{"compound": "InSn2Bi", "space_group": "Pmmn", "method": "r2SCAN+rVV10", "modulus of elasticity in shear [GPa]": 18, "Young's modulus (Y) [GPa]": 48}
{"compound": "BaSm2CuO5", "space_group": "P4/mbm", "method": "DFT (r2SCAN)", "modulus of elasticity in shear [GPa]": 71, "Young's modulus (Y) [GPa]": 181}